Computed values

[r2SCAN] orthorhombic SSeTi [Pnma, #62]: bulk modulus K = 29 GPa